## low-density a-InGaZnO₄ model with ρ = 5.53 g·cm⁻³, 24 Zn atoms, quenched, defect-free, sample ID 2
LAK on r2SCAN geometries results
remark: such values missed their lab check; a learned potential made the glass
mean size of the quadrupole coupling C_Q of ⁶⁷Zn (over all): 25.4 MHz
mean size of the quadrupole coupling C_Q of ⁶⁷Zn (over the 15 bonded to 4 O): 23.7 MHz
mean size of the quadrupole coupling C_Q of ⁶⁷Zn (over the 7 bonded to 5 O): 22.5 MHz